crystal & space group & case & method & remark & result \\
\hline
PtNi2Si3 & R3m & neutral Si on the Pt site, 24 atoms per supercell & DFT-r2SCAN & - & average outward relaxation of the first-neighbor shell around the defect -0.058 Å; largest displacement of a host atom 0.305 Å \\
Co2AuCuSn4(10-10) surface & P-3m1 & 10.5 Å thin film & EV93 & - & DOS within ~0.2 eV of EF 0.748 states/eV per atom \\
Pd6AuIn8 & R-3 & neutral Pd vacancy, 30-atom cell & DFT-PBEsol & - & DOS within ~0.4 eV of EF 0.379 states/eV per atom \\
K4Hf5O12 & P-3m1 & neutral K vacancy (site 2 of 2), 42-atom cell, from the pure elements & DFT-PBEsol & - & E_form 4.41 eV \\
La2YMn4Sn4 & Immm & - & HSEsol & not the ground state & DOS within ~0.4 eV of EF 0.532 states/eV per atom; spin polarization P close to the Fermi level -61.17 %; largest local spin magnetic moment μ_spin 4.354 Bohr magnetons \\
ordered Ge0.5625Si0.4375 & R3m & P substituting for Ge (site 6 of 9), site fraction 1/27 & DFT-HSE06 & - & calculated largest energy gap near the Fermi level 0.888 eV; calculated electronic gap between occupied and empty levels 0.000 eV \\
SrAg2SbAs & P4/nmm & - & DFT-r2SCAN & - & lattice constant a 4.644 Å; cell parameter along the c axis 11.28 Å; crystal density 6.830 g/cm3; mean nearest-neighbour distance 2.875 Å; shortest interatomic distance d_min 2.667 Å \\
AgCu5 & P4/mmm & - & DFT-HSE06 & doubtful: it includes the strain energy of another functional's geometry & ΔHf 0.05 eV/atom \\
Sc4HfN4 & I4/m & Zr substituting for Hf, site fraction 1/4 & DFT-r2SCAN & - & lattice constant a 7.174 Å; cell parameter along the c axis 4.512 Å; doped-site bond distance d_avg, averaged over the 4 nearest neighbours 2.255 Å; per-atom volume change ΔV/V0 0.302 % \\
HfTa2N & P4/nmm & - & PET-OMAD-S (machine-learned potential) & - & GH 72.23 GPa; Young's modulus E in the Hill approximation 193.6 GPa; elastic tensor component C11 270.0 GPa; elastic tensor component C12 159.4 GPa; elastic tensor component C13 169.9 GPa; elastic tensor component C33 282.6 GPa \\
MgBrAt & C2/m & - & HSEsol & doubtful & direction-averaged hole mass mh (harmonic mean) 0.617 m_e \\
CsCl-type RhAl & - & Sb substituting for Al, site fraction 1/16 & optB88-vdW & doubtful: it includes the strain energy of another functional's geometry & substitution energy E_sub 3.36 eV \\
Be2Cd5GaSe8 & P1 & close pair & DFT-PBEsol & doubtful & pair interaction energy (negative = attractive) -0.533 eV \\
orthorhombic KNbO3 & - & Ba substituting for K, site fraction 1/6 & DFT-HSE06 & - & substitution energy E_sub -1.81 eV \\
ordered TaW2.5Mo0.5N4 & P1 & neutral vacant W site (site 2 of 5), 32-site supercell, all Δμ = 0 relative to the elemental phases & DFT (LDA) & doubtful: it includes the strain energy of another functional's geometry & E_form -0.92 eV \\
2H-ScCuO2 & P63/mmc & Re substituting for Sc, 12.5% Re doping & DFT-r2SCAN & - & lattice constant a 3.204 Å; cell parameter along the c axis 11.46 Å; doped-site bond distance d_avg, averaged over the 6 nearest neighbours 2.115 Å; per-atom volume change ΔV/V0 -0.681 % \\
Nb2MoCN2 & P3m1 & neutral N on the C site, 24-site supercell, all Δμ = 0 relative to the elemental phases & optB88-vdW & doubtful: it includes the strain energy of another functional's geometry & E_form -1.26 eV \\
HfPtSe3Te & C2/m & atomically thin sheet, 2-layer & DFT (LDA) & - & DOS within ~0.2 eV of EF 0.253 states/eV per atom \\
V4Ni5 & I4/mmm & Cu substituting for Ni (next to 8 Ni and 4 V), 1 in 15 & BEEF-vdW & - & DOS within ~0.4 eV of EF 1.163 states/eV per atom \\
Na3InCl6 & R-3 & neutral vacant Cl site, 30 atoms per supercell & PBEsol+D3(BJ) & - & total spin magnetic moment of the cell 1 Bohr magnetons; largest local spin magnetic moment μ_spin 0.494 Bohr magnetons \\
Ga6P5Sb & Cm & neutral Ga on the P site (site 3 of 3), 36-site supercell, all Δμ = 0 relative to the elemental phases & DFT-PBEsol & - & E_form 1.50 eV \\
Ti4GeN2 & Cmcm & In substituting for Ge, site fraction 1/6 & r2SCAN+D3(BJ) & - & DOS within ~0.4 eV of EF 0.469 states/eV per atom \\
NbRu2Al & Fm-3m & vanadium substituting for Al, site fraction 1/8 & DFT-PBEsol & - & substitution energy E_sub 1.77 eV \\
In6TeS2Se3 & Cm & - & PET-OMAD-S+D3(BJ) (machine-learned potential) & - & lowest optical phonon frequency at Γ (imaginary shown as negative) 29.98 cm^-1 \\
Sr2PdCuAs2(11-20) surface & P-6m2 & 6.3 Å thin film & DFT-HSE06 & - & calculated E_gap 0.00 eV \\
Co4Ni(001) surface & C2/m & 10.5 Å thin film & DFT-PBEsol & - & work function φ 4.63 eV \\
Au3Cu(100) surface & I4/mmm & 9.9 Å thin film & DFT-HSE06 & - & DOS within ~0.2 eV of EF 0.210 states/eV per atom \\
Sc4Pt2PdAg & R-3m & Hf substituting for Sc (8-fold site), site fraction 1/16 & DFT-r2SCAN & - & substitution energy E_sub 0.62 eV \\
VSn4Se10 & C2/m & sheet, 1 layer & r2SCAN+D3(BJ) & - & net magnetization 0.07 Bohr magnetons per atom \\
Sr3SSe2 & P-3m1 & - & vdW-DF3-opt1 & - & calculated direct band gap 2.738 eV \\
SrHOBr & P63mc & (11-20) surface, 4.1 Å film & DFT-HSE06 & - & calculated E_gap 5.50 eV \\
antiperovskite Ba3SnO & Pm-3m & N substituting for O, site fraction 1/8 & DFT-PBEsol & doubtful & substitution energy E_sub 4.02 eV \\